Computed values

At the rev-vdW-DF2 level, ScGe2SbSe5 (P3m1) shows an a of 3.961 Å, a cell parameter along the c axis of 15.98 Å, a density of 5.405 g/cm^3, an average nearest-neighbor distance of 2.744 Å and a mean layer spacing of 15.98 Å.